First-principles data

Q: What does TPSS give for orthorhombic PtSi (space group Pnma)?
A: The density of states within about 0.2 eV of the Fermi energy is 0.243 states/eV per atom.

Q: What does hybrid DFT (HSE06) give for a 2D sheet of In3GaSe3S?
A: The calculated bandgap energy is 2.29 eV.

Q: What does DFT-PBEsol give for Ti4CN (space group I-4m2) (-1% uniaxial strain along [100])?
A: The density of states within about 0.2 eV of the Fermi energy is 0.517 states/eV per atom, the E(ε) − E(0) is 1.732 meV/atom and the uniaxial stress (+ tensile, − compressive) is -3.991 GPa.

Task: estimate the GFN1-xTB (tight binding) result for zinc-blende Si0.5Sn0.5 (+1% uniaxial strain along [111]).
Answer: volume 27.6 Å^3/atom